At the r²SCAN level, monoclinic Mg8IrAu2 in C2/m shows a wavelength of the dip in R(λ) of 570 nm and a reflectivity at the dip of 59 %.
According to r²SCAN, rhombohedral CaY3Cu4 in R-3m has a wavelength of the dip in R(λ) of 430 nm and a reflectivity at the dip of 29 %.
According to r²SCAN, B2 HoHg has a wavelength of the dip in R(λ) of 620 nm and a reflectivity at the dip of 48 %.
According to r²SCAN, Ca2Ir2Sn2B in C2/m has a wavelength of the dip in R(λ) of 530 nm and a reflectivity at the dip of 40 %.
At the r²SCAN level, monoclinic Ag4Te2S in C2/m shows a wavelength of the dip in R(λ) of 420 nm and a reflectivity at the dip of 33 %.
At the r²SCAN level, tetragonal Fe3Ni4Al in I4/mmm shows a wavelength of the dip in R(λ) of 720 nm and a reflectivity at the dip of 55 %.
According to r²SCAN, tetragonal Pd4CuSb2 in P4/mmm has a wavelength of the dip in R(λ) of 450 nm and a reflectivity at the dip of 29 %.
At the r²SCAN level, YIr6Ge3Si in P-6m2 shows a wavelength of the dip in R(λ) of 460 nm and a reflectivity at the dip of 45 %.
At the r²SCAN level, orthorhombic ZrAs2 in Pnma shows a wavelength of the dip in R(λ) of 670 nm and a reflectivity at the dip of 49 %.
At the r²SCAN level, rhombohedral Sc4Ni2Ru in R-3m shows a wavelength of the dip in R(λ) of 600 nm and a reflectivity at the dip of 38 %.
According to r²SCAN, orthorhombic Hf2BN in Cmcm has a wavelength of the dip in R(λ) of 470 nm and a reflectivity at the dip of 40 %.
At the r²SCAN level, Ba3Mg in P4/mmm shows a wavelength of the dip in R(λ) of 460 nm and a reflectivity at the dip of 44 %.
At the r²SCAN level, cubic Zr6PdGa in Pm-3 shows a wavelength of the dip in R(λ) of 470 nm and a reflectivity at the dip of 58 %.
According to r²SCAN, tetragonal LaAu4GaAl8 in I4/mmm has a wavelength of the dip in R(λ) of 610 nm and a reflectivity at the dip of 41 %.
At the r²SCAN level, tetragonal Sr2CaPt4In3 in P-4m2 shows a wavelength of the dip in R(λ) of 450 nm and a reflectivity at the dip of 38 %.
According to r²SCAN, orthorhombic Sc6NiCu5 in Cmmm has a wavelength of the dip in R(λ) of 480 nm and a reflectivity at the dip of 29 %.
At the r²SCAN level, KHg2 in Imma shows a wavelength of the dip in R(λ) of 570 nm and a reflectivity at the dip of 21 %.
At the r²SCAN level, tetragonal V3Rh2 in I4/mmm shows a wavelength of the dip in R(λ) of 410 nm and a reflectivity at the dip of 60 %.
According to r²SCAN, La3BiO2 in I4/mmm has a wavelength of the dip in R(λ) of 680 nm and a reflectivity at the dip of 15 %.
At the r²SCAN level, cubic Y2Ni6B in Fm-3m shows a wavelength of the dip in R(λ) of 400 nm and a reflectivity at the dip of 47 %.
At the r²SCAN level, tetragonal ScNi2RuB in P4/mmm shows a wavelength of the dip in R(λ) of 720 nm and a reflectivity at the dip of 54 %.
At the r²SCAN+rVV10 level, Sr2IrP in Amm2 shows a wavelength of the dip in R(λ) of 500 nm and a reflectivity at the dip of 38 %.
At the r²SCAN level, cubic K2URuO6 in Fm-3m shows a wavelength of the dip in R(λ) of 610 nm and a reflectivity at the dip of 17 %.
At the r²SCAN level, Mg2NiGe in P63/mmc shows a wavelength of the dip in R(λ) of 490 nm and a reflectivity at the dip of 49 %.